First-principles data

formula & symmetry & case & method & remark & result \\
\hline
Zr2Nb3Cr & R-3m & - & DFT (PBEsol) & - & energy of formation 0.06 eV per atom \\
Y6Ru4ZnCd & P4/mmm & -0.75% strain applied along the [001] axis & DFT (PBEsol) & doubtful & energy relative to the unstrained cell 0.245 meV/atom \\
La2RhAl4Ge2 & I4/mmm & - & DFT (PBEsol) & - & density of states within about 0.2 eV of the Fermi level 0.481 states/eV per atom; shear modulus (Hill average) 54.68 GPa; Young's modulus (Hill average) 135.4 GPa; elastic constant C11 167.1 GPa; elastic constant C12 48.35 GPa; elastic constant C13 40.32 GPa \\
high-temperature barium metasilicate & - & - & hybrid DFT (HSE06) & - & calculated band gap 6.40 eV \\